Calculated properties

At the r2SCAN-D4/SMD//B3LYP-D4 level, H3PO4-mediated Si–O bond hydrolysis in Si(OH)3–OSi(OSiH3)3 (SiO2 cluster model) in water (3 added explicit waters, c(etchant) = 1 mol/L, associative path instead of the lowest path located) (remark: this method missed its lab check) shows a maximum Gibbs energy rise from the reactants or any minimum to a later transition state at 25 °C of 61.6 kJ mol⁻¹.
At the LC-ωPBE-D3(BJ)/SMD//B3LYP-D4 level, the aqueous cleavage of the Ge-Si bond of Ge(OH)-Si at a corner of a ten-atom cage cut from silicon and capped with H, as on a (111) face, with Si elsewhere (a cluster model of SiGe) by HF (3 further explicit waters, etchant at 1 mol/L, an alternative to the lowest path found, direct path with no adduct) (remark: this method missed its lab check; rough, as a constrained structure stands in for a saddle; ωB97M-V's barriers for Ge and SiGe are far above those from measured etch rates) shows a maximum Gibbs energy rise from the reactants or any minimum to a later transition state at 25 °C of 173.4 kJ mol⁻¹.
At the r2SCAN-D4/SMD//B3LYP-D4 level, the combined attack of H3PO4 and H3O⁺ on a Si(OSiH3)(OH)2-OH cluster representing SiO2 with Si–O bond rupture in aqueous medium (extra explicit H2O: 3, etchant: 1 mol/L, preassociated, mechanism: associative) (remark: this method missed its lab check) shows a maximum Gibbs energy rise from the reactants or any minimum to a later transition state at 25 °C of 66.7 kJ mol⁻¹ and a log10 of the Eyring rate constant per bond (s⁻¹) at 25 °C and 1 M preassociated etchant of 1.1.
At the LC-ωPBE-D3(BJ)/SMD//B3LYP-D4 level, OH⁻-mediated Ti–O bond scission in the TiO2 model cluster Ti(OH)F2-OTi(OH)3 in water (hydrolytic pathway, 1 M etchant, 3 added explicit waters) (remark: this method missed its lab check; the metal has fewer neighbors than in many solids, so may react far more easily than its film; the metal may hold too few waters; ωB97M-V's barriers on metals are below measured ones; forms with a further bridge, which can be much lower, were left out) shows a maximum Gibbs energy rise from the reactants or any minimum to a later transition state at 25 °C of 36.4 kJ mol⁻¹ and a decadic logarithm of the Eyring–Polanyi rate per bond in s⁻¹ at 25 °C with etchant at 1 mol dm⁻³ of 6.4.
According to ωB97M-V/SMD//B3LYP-D4, Si-H bond oxidation by H2O2 with HF in aqueous solution, SiH(GeH3)2-H cluster model of SiGe (alternative pathway (not the lowest found), one-step oxidation, +3 explicit H2O, 1 M etchant preassociated) (remark: this method missed its lab check) has a maximum Gibbs energy rise from the reactants or any minimum to a later transition state at 25 °C of 159.8 kJ mol⁻¹.
At the LC-ωPBE-D3(BJ)/SMD//B3LYP-D4 level, the oxidative attack of ClO⁻ on the Si–Si bond of the SiH2(OH)–SiH3 cluster model of Si in water (3 additional explicit water molecules, 1 M etchant, stepwise oxidation, alternative to the lowest pathway found) (remark: this method missed its lab check; only the oxidant's O transfer was searched, and its Cl transfer may be much faster) shows a maximum Gibbs energy rise from the reactants or any minimum to a later transition state at 25 °C of 65.7 kJ mol⁻¹.
At the PBE0-D3(BJ)/SMD//B3LYP-D4 level, Si-H bond oxidation by H2SO5 in water (SiGe cluster model SiH(GeH3)2-H) (concerted oxidation pathway, 3 extra explicit waters, 1 mol L⁻¹ pre-associated etchant) (remark: this method missed its lab check; B3LYP-D4 and ωB97M-V disagree, so the saddle may be misplaced) shows a maximum Gibbs energy rise from the reactants or any minimum to a later transition state at 25 °C of 101.2 kJ mol⁻¹ and a log10 of the Eyring rate constant per bond (s⁻¹) at 25 °C and 1 M preassociated etchant of -4.9.
According to ωB97M-V/C-PCM//B3LYP-D4, aqueous oxidation of an edge SiF2-Si linkage in an H-terminated 10-atom Si cluster that represents the (100) surface, by H2O2 in the presence of NH3 (nonconcerted oxidation, 3 additional explicit H₂O, 1 M preformed etchant complex) (remark: this method missed its lab check) has a maximum Gibbs energy rise from the reactants or any minimum to a later transition state at 25 °C of 37.3 kJ mol⁻¹ and a log10 of the Eyring rate constant per bond (s⁻¹) at 25 °C and 1 M preassociated etchant of 6.3.
At the ωB97M-V/SMD//B3LYP-D4 level, the aqueous cleavage of the Si-Si bond of SiF3-SiH2CH3 (a cluster model of carbon-doped silicon) by water (3 additional explicit water molecules, pure water, associative pathway, not the lowest one found) (remark: this method missed its lab check; a structure keeps a stray imaginary mode) shows a maximum Gibbs energy rise from the reactants or any minimum to a later transition state at 25 °C of 135.1 kJ mol⁻¹.
According to ωB97M-V/C-PCM//B3LYP-D4, the oxidative attack of HO2⁻ on the Si–Si bond of the SiH(SiH3)2–SiH3 cluster model of Si in water (6 extra explicit H2O, [etchant] = 1 M, multistep oxidation pathway) (remark: this method missed its lab check) has a maximum Gibbs energy rise from the reactants or any minimum to a later transition state at 25 °C of 55.7 kJ mol⁻¹ and a decadic logarithm of the Eyring–Polanyi rate per bond in s⁻¹ at 25 °C with etchant at 1 mol dm⁻³ of 3.0.
According to ωB97M-V/C-PCM//B3LYP-D4, the aqueous cleavage of the Si-N bond of Si(OSiH3)2(NH2)-NHSiH3 (a cluster model of silicon oxynitride) by HF with HCl (3 further explicit waters, etchant at 1 mol/L, its parts already together, an alternative to the lowest path found, associative path) (remark: this method missed its lab check; ωB97M-V's Si-N barriers are far below those from measured etch rates) has a maximum Gibbs energy rise from the reactants or any minimum to a later transition state at 25 °C of 43.7 kJ mol⁻¹.
According to PBE0-D3(BJ)/SMD//B3LYP-D4, the reaction of OH⁻ with Si(CH2CH2CF3)(OH)2-OSiH3 in water that breaks the Si-O bond (cluster model of a low-k film or silane monolayer) (associative pathway, 3 additional explicit waters, etchant concentration 1 mol/L) (remark: this method missed its lab check) has a maximum Gibbs energy rise from the reactants or any minimum to a later transition state at 25 °C of 59.1 kJ mol⁻¹ and a decadic logarithm of the Eyring–Polanyi rate per bond in s⁻¹ at 25 °C with etchant at 1 mol dm⁻³ of 2.4.
At the ωB97M-V/C-PCM//B3LYP-D4 level, the reaction of aqueous HF with SiH(SiH3)2-H (a cluster model of silicon) that breaks the Si-H bond (associative pathway, 2 additional explicit waters, etchant concentration 1 mol/L) (remark: this method missed its lab check) shows a maximum Gibbs energy rise from the reactants or any minimum to a later transition state at 25 °C of 139.7 kJ mol⁻¹ and a decadic logarithm of the Eyring–Polanyi rate per bond in s⁻¹ at 25 °C with etchant at 1 mol dm⁻³ of -11.7.
At the ωB97M-V/C-PCM//B3LYP-D4 level, the aqueous-phase oxidation of SiHF-Si at its Si-Si bond (edge site, H-passivated Si10 cluster, (100) model) by peracetic acid with HF (nonconcerted oxidation, 3 additional explicit H₂O, 1 M preformed etchant complex) (remark: this method missed its lab check) shows a maximum Gibbs energy rise from the reactants or any minimum to a later transition state at 25 °C of 84.0 kJ mol⁻¹ and a log10 of the Eyring rate constant per bond (s⁻¹) at 25 °C and 1 M preassociated etchant of -1.9.
At the PBE0-D3(BJ)/SMD//B3LYP-D4 level, water-induced Si–N bond scission in aqueous SiF3-NHBH2 (a molecular model of SiBN) (3 additional explicit water molecules, pure water, associative mechanism) (remark: this method missed its lab check; ωB97M-V's Si-N barriers are far below those from measured etch rates) shows a maximum Gibbs energy rise from the reactants or any minimum to a later transition state at 25 °C of 47.6 kJ mol⁻¹ and a log10 of the reaction rate per bond in 1/s from the Eyring equation for pure water at 25 °C of 4.5.
At the ωB97M-V/SMD//B3LYP-D4 level, HO2⁻ cleavage of the Si–N bond in Si(NH2)F2–NHSiH3 (Si3N4 cluster model) in aqueous solution, without O–O bond scission (3 added explicit waters, c(etchant) = 1 mol/L, associative path instead of the lowest path located) (remark: this method missed its lab check; ωB97M-V's Si-N barriers are far below those from measured etch rates) shows a maximum Gibbs energy rise from the reactants or any minimum to a later transition state at 25 °C of 45.1 kJ mol⁻¹.
At the r2SCAN-D4/SMD//B3LYP-D4 level, the aqueous cleavage of the Si-N bond of SiF3-NHSiH3 (a cluster model of silicon nitride) by water (helped by H2SO4) (3 further explicit waters, etchant at 1 mol/L, its parts already together, associative path) (remark: this method missed its lab check; rough, as its top isn't a saddle; ωB97M-V's Si-N barriers are far below those from measured etch rates) shows an overall free-energy barrier ΔG‡ (25 °C, largest climb from the reactants or any earlier minimum, even an off-pathway one) of 42.7 kJ mol⁻¹.
At the r2SCAN-D4/SMD//B3LYP-D4 level, water attack facilitated by H2SO4(aq) on the SiN_x model cluster Si(OH)3-NHSiH3 with rupture of the Si–N bond (associative route in 1 M pre-associated etchant with 3 extra explicit solvent waters, an alternative to the lowest-lying route located) (remark: this method missed its lab check; ωB97M-V's Si-N barriers are far below those from measured etch rates) shows a maximum Gibbs energy rise from the reactants or any minimum to a later transition state at 25 °C of 23.2 kJ mol⁻¹.
At the LC-ωPBE-D3(BJ)/SMD//B3LYP-D4 level, the Si-N bond-breaking reaction in wet etching of silicon nitride by aqueous H3PO4 plus H3O⁺ (cluster model Si(NH2)F2-N(SiH3)2) (extra explicit H2O: 3, etchant: 1 mol/L, preassociated, mechanism: associative) (remark: this method missed its lab check; probably overstates the barrier, as another protonated group would leave first; ωB97M-V's Si-N barriers are far below those from measured etch rates) shows a maximum Gibbs energy rise from the reactants or any minimum to a later transition state at 25 °C of 39.6 kJ mol⁻¹ and a log10 of the Eyring rate constant per bond (s⁻¹) at 25 °C and 1 M preassociated etchant of 5.9.
At the r2SCAN-D4/SMD//B3LYP-D4 level, NH3-mediated Si–N bond hydrolysis in Si(CH3)(OH)2–NHSiH3 (SiCN cluster model) in water (associative pathway, 3 additional explicit waters, etchant concentration 1 mol/L) (remark: this method missed its lab check; ωB97M-V's Si-N barriers are far below those from measured etch rates) shows a maximum Gibbs energy rise from the reactants or any minimum to a later transition state at 25 °C of 65.5 kJ mol⁻¹ and a decadic logarithm of the Eyring–Polanyi rate per bond in s⁻¹ at 25 °C with etchant at 1 mol dm⁻³ of 1.3.
According to LC-ωPBE-D3(BJ)/SMD//B3LYP-D4, Si–N bond cleavage in the silicon nitride cluster model Si(NH2)(OH)2-NH2 by two HF molecules in aqueous solution (associative route in 1 M pre-associated etchant with 3 extra explicit solvent waters, an alternative to the lowest-lying route located) (remark: this method missed its lab check; ωB97M-V's Si-N barriers are far below those from measured etch rates) has a maximum Gibbs energy rise from the reactants or any minimum to a later transition state at 25 °C of 52.2 kJ mol⁻¹.
At the ωB97M-V/C-PCM//B3LYP-D4 level, the aqueous cleavage of the Si-Br bond of Si(SiH3)3-Br (a cluster model of silicon after a halogen's etch) by HF (6 further explicit waters, etchant at 1 mol/L, associative path) (remark: this method missed its lab check; rough, as its top isn't a saddle) shows a maximum Gibbs energy rise from the reactants or any minimum to a later transition state at 25 °C of 46.6 kJ mol⁻¹ and a decadic logarithm of the Eyring–Polanyi rate per bond in s⁻¹ at 25 °C with etchant at 1 mol dm⁻³ of 4.6.
At the ωB97M-V/C-PCM//B3LYP-D4 level, the aqueous cleavage of the Si-O bond of Si(OH)3-OSiH3 (a cluster model of SiO2) by H3PO4 (1 further explicit water, etchant at 1 mol/L, an alternative to the lowest path found, associative path) (remark: this method missed its lab check) shows a maximum Gibbs energy rise from the reactants or any minimum to a later transition state at 25 °C of 82.8 kJ mol⁻¹.
According to ωB97M-V/SMD//B3LYP-D4, Si–Si bond scission by OH⁻ in water for the silicon model cluster SiF3–SiH2F (3 added explicit waters, c(etchant) = 1 mol/L, associative path instead of the lowest path located) (remark: this method missed its lab check; rough, as a constrained structure stands in for a saddle) has a maximum Gibbs energy rise from the reactants or any minimum to a later transition state at 25 °C of 77.5 kJ mol⁻¹.
According to ωB97M-V/SMD//B3LYP-D4, Si–Si bond rupture on H₂O attack in aqueous medium (silicon represented by the cluster Si(SiH3)(OH)2–SiH3) (1 further explicit water, in pure water, an alternative to the lowest path found, direct path with no adduct) (remark: this method missed its lab check) has a maximum Gibbs energy rise from the reactants or any minimum to a later transition state at 25 °C of 115.2 kJ mol⁻¹.
At the r2SCAN-D4/SMD//B3LYP-D4 level, H3O⁺-promoted hydrolysis of the Ge–O bond of the SiGe oxide model cluster Ge(OH)3-OSiH3 in water (2 added explicit waters, c(etchant) = 1 mol/L, associative path instead of the lowest path located) (remark: this method missed its lab check; probably too high, as the hydronium must stay beside the bond) shows a maximum Gibbs energy rise from the reactants or any minimum to a later transition state at 25 °C of 57.1 kJ mol⁻¹.
According to ωB97M-V/C-PCM//B3LYP-D4, the Si–H bond of Si(CH3)3–H, a cluster model of hydrogen-rich SiC or SiCO, cleaved by OH⁻ in water (associative pathway, 3 additional explicit waters, etchant concentration 1 mol/L) (remark: this method missed its lab check) has a maximum Gibbs energy rise from the reactants or any minimum to a later transition state at 25 °C of 86.8 kJ mol⁻¹ and a decadic logarithm of the Eyring–Polanyi rate per bond in s⁻¹ at 25 °C with etchant at 1 mol dm⁻³ of -2.4.
At the ωB97M-V/C-PCM//B3LYP-D4 level, the combined attack of HF and H3O⁺ on a GaF2(H2O)-NHGa(OH)2(H2O) cluster representing GaN with Ga–N bond rupture in aqueous medium (via initial addition of the incoming ligand to the metal, 1 M etchant as a preformed complex, 3 added explicit waters) (remark: this method missed its lab check; the metal has fewer neighbors than in many solids, so may react far more easily than its film; the metal may hold too few waters; ωB97M-V's barriers on metals are below measured ones; forms with a further bridge, which can be much lower, were left out) shows a maximum Gibbs energy rise from the reactants or any minimum to a later transition state at 25 °C of 47.2 kJ mol⁻¹ and a log10 of the Eyring rate constant per bond (s⁻¹) at 25 °C and 1 M preassociated etchant of 4.5.
At the DLPNO-CCSD(T)/CBS//B3LYP-D4 plus ωB97M-V/SMD solvation level, the oxidative attack of HO2⁻ on the Si–Si bond of the SiF3–SiH2F cluster model of Si in water (3 extra explicit H2O, [etchant] = 1 M, multistep oxidation pathway) (remark: this method missed its lab check) shows a maximum Gibbs energy rise from the reactants or any minimum to a later transition state at 25 °C of 52.6 kJ mol⁻¹ and a decadic logarithm of the Eyring–Polanyi rate per bond in s⁻¹ at 25 °C with etchant at 1 mol dm⁻³ of 3.6.
At the r2SCAN-D4/SMD//B3LYP-D4 level, the aqueous cleavage of the Ta-O bond of TaO(OH)2-OTaO(OH)2 (a cluster model of Ta2O5) by water (2 further explicit waters, in pure water, hydrolysis) (remark: this method missed its lab check; rough, as its top isn't a saddle; the metal has fewer neighbors than in many solids, so may react far more easily than its film; the metal may hold too few waters; ωB97M-V's barriers on metals are below measured ones; forms with a further bridge, which can be much lower, were left out) shows a maximum Gibbs energy rise from the reactants or any minimum to a later transition state at 25 °C of 50.7 kJ mol⁻¹ and a log10 of the reaction rate per bond in 1/s from the Eyring equation for pure water at 25 °C of 3.9.
At the PBE0-D3(BJ)/SMD//B3LYP-D4 level, the breaking of the Ge-O bond in a cluster model of SiGe oxide, Ge(OH)2F-OSiH3, on reaction with H3PO4 in the aqueous phase (associative pathway, 3 additional explicit waters, etchant concentration 1 mol/L) (remark: this method missed its lab check) shows a maximum Gibbs energy rise from the reactants or any minimum to a later transition state at 25 °C of 52.6 kJ mol⁻¹ and a decadic logarithm of the Eyring–Polanyi rate per bond in s⁻¹ at 25 °C with etchant at 1 mol dm⁻³ of 3.6.
At the ωB97M-V/C-PCM//B3LYP-D4 level, Si–Si cleavage through H3PO4-assisted water attack on SiH2(OH)-SiH3 (a molecular model of silicon) in aqueous solution (direct reaction in 1 M etchant without forming an adduct, 3 extra explicit solvent waters) (remark: this method missed its lab check) shows a maximum Gibbs energy rise from the reactants or any minimum to a later transition state at 25 °C of 118.5 kJ mol⁻¹ and a decadic logarithm of the Eyring–Polanyi rate per bond in s⁻¹ at 25 °C with etchant at 1 mol dm⁻³ of -8.0.